DFT results

Formula  System  Theory  d_min(In-Ru) at the In solute [angstrom]  Bader charge of solute In [e]  Voronoi volume VV of solute In [Å3]
In at the (11-21)[1-100] symmetric tilt grain boundary of hcp Ru  solute at its minimum-energy site, area per solute 0.84 nm²  DFT (r2SCAN)  2.63  0.57  14.9